## MgO, complex of a substitutional N impurity at the O site and a Mg vacancy defect (NO–VMg), charge -1, spin 1, about C2v symmetry, nucleus: Mg with 5 O at 2.03 to 2.15 Å and 1 N at 2.19 Å, 2.19 Å from the atom with the most spin, mean of 4 alike
r2SCAN on HSE06 geometries results
C_Q(²⁵Mg): -2.63 MHz
Voronoi spin population of the atom: 0.006 electrons